Computed values

When a surface As atom (bonded to 3 Ga, and to Ti of the adsorbate; 0.2 Å below the adsorbate-free surface's top heavy atom) beside the adsorbed product of the step Ti(NMe2)4 → Ti(NMe2)3* + NMe2* on pristine GaAs (110) facet (coverage = 0.74/nm2) is calculated with PBEsol ΔSCF on r2SCAN+rVV10 geometries (remark: its lab check passed, but had no case like this; its calibration, in a metal, may not carry over; the product may have lower forms), the BE(As 3d5/2) relative to E$_{vac}$ of the surface prior to adsorption (single-line experimental calibration) is 45.77 eV.